LiNaC2 (C2), H_i^0 center, 24-atom cell | PBE | net spin moment of the cell 1 μB | largest spin moment on one atom 0.216 μB
MgO (Fm-3m), neutral H interstitial, 54-atom cell | mBJ | net spin moment of the cell 1 μB | largest spin moment on one atom 0.402 μB
CuPt-type AlInP2, Sn_P center (next to 3 Al and 1 In), 1 in 14 | PBE (remark: doubtful: the moment doesn't fit the electron count, so bands are partly filled on this k-mesh) | net spin moment of the cell 0.811 μB | largest spin moment on one atom 0.218 μB
AlBN2 (P-4m2), neutral B vacancy, 64-atom cell | PBEsol | net spin moment of the cell 3 μB | largest spin moment on one atom 0.354 μB